Formula & Case & Method & Remark & Result \\
\hline
MoSe$_{2}$ (2H polytype, P63/mmc) containing 5.0×10²⁰ As atoms per cm³ on 1.56% of its Se lattice sites & neutral dopants periodically arranged in the layered bulk, cell fixed to the undoped r2SCAN+rVV10 one, spin-orbit interaction omitted & LAK on r²SCAN+rVV10 geometries & the same calculation in HSE06 missed its lab check; the sampled k-points may miss some valleys & optical mass m$_{opt}$ with the acceptors replaced by host atoms and jellium at the same hole count 0.988 m_e; unscreened plasma energy of the undoped host at the same hole concentration with a jellium background 0.839 eV \\
planar-constrained hexagonal h-AlN with 25% of the cations replaced by Zn and 25% by Ti & σ = 0, single SQS configuration, Al$_{24}$Zn$_{12}$Ti$_{12}$N$_{48}$ & PBEsol & not checked against measurements & a lattice parameter 3.374 Å; lattice constant c 4.271 Å \\
Ni substitutional at the Pt site of freestanding single-layer 1T-PtS$_{2}$ & - & r²SCAN+rVV10 & - & ground-state charge for electron chemical potential at midgap 0.00 e \\
unsupported 6-cation-layer Hf$_{0.5}$Zr$_{0.5}$O$_{2}$ (110) slab cleaved from the tetragonal P42/nmc phase & indices defined for lattice constants 3.6, 3.6, 5.2 Å, hafnium and zirconium occupying alternate planes, double-sided adsorption with 2 NH$_{3}$ per side in a 26 Å² cell & r²SCAN on r²SCAN+rVV10 geometries & not checked against measurements & total energy of the corresponding bulk phase relative to the bulk m-phase (P21/c) 114.1 meV per cation \\
gallium arsenide & substitutional B impurity at the Ga site (BGa), charge state 0, defect concentration 1×10²⁰ cm⁻³, T = 300 K, within the RTA & r²SCAN + T-matrix and Boltzmann transport & this method missed its lab check & frequency below which phonons carry 50% of the heat 1.5 THz; phonon MFP Λ at κ$_{cum}$/κ$_{L}$ = 50% 260 nm \\
a-In-Ga-O (cation ratio In:Ga = 1:2) & O atom (bonded to 3 Ga; 3.92 Å from the defect) at interstitial H (charge +1; as a hydroxyl; nearest metals Ga at 2.4 Å, Ga at 2.5 Å, In at 2.6 Å, In at 2.9 Å and In at 3.1 Å) & r2SCAN & such values missed their lab check; a learned potential made the glass & ¹⁷O quadrupolar coupling constant C_Q 4.43 MHz; asymmetry parameter of the nuclear quadrupole interaction 0.80 \\
CH$_{3}$CH(CH$_{3}$)NC(CH$_{3}$)NC(CH)CH$_{3}$* → CH$_{3}$CH(CH$_{3}$)NC(CH$_{3}$)N* + CH$_{3}$CCH* on Co/Si-terminated CoSi(100) & - & harmonic transition-state theory on r²SCAN+rVV10//rev-vdW-DF2 & the same calculation in rev-vdW-DF2 missed its lab check on barriers; the slab's lower magnetic state isn't used & log10(k$_{f}$/s⁻¹) at 200 °C 8.4; log10(k$_{f}$/s⁻¹) at 300 °C 9.3; log10(k$_{f}$/s⁻¹) at 400 °C 10.0; common logarithm of the rate constant of the back reaction in s⁻¹ per site, at 300 °C and unit coverages 7.1 \\
amorphous In-Ga-Zn-O (In:Ga:Zn = 3:1:1) & Zn atom (neighbours O at 1.88, 1.93 and 2.00 Å; nearest metal In at 3.00 Å; 2.36 Å from the defect) at an O vacancy (charge +2; the missing O was bonded to 2 In and 2 Zn; nearest metals In at 2.2 Å, In at 2.3 Å, Zn at 2.4 Å, Zn at 2.8 Å and Zn at 3.0 Å) & r²SCAN ΔSCF & not checked against measurements; a learned potential made the glass; without the cell's charged background, about 0.2 eV higher per unit of positive charge & Zn 2p core-level binding energy shift relative to the Zn average in the defect-free film 0.54 eV \\